DFT results

Calculations on Ba3SrBi2S (Immm) with PET-OMat-S (machine-learned potential) (remark: doubtful: the cell and its end members may not have kept one structure) yield an E_mix (ref. Sr4Bi2S and Ba4Bi2S, both I4/mmm) of -30.40 meV/atom.

With LDA, we obtain for tetragonal BaSr3Bi2S (I4mm) (remark: doubtful: the cell and its end members may not have kept one structure) an E_mix (ref. Sr4Bi2S and Ba4Bi2S, both I4/mmm) of -40.48 meV/atom.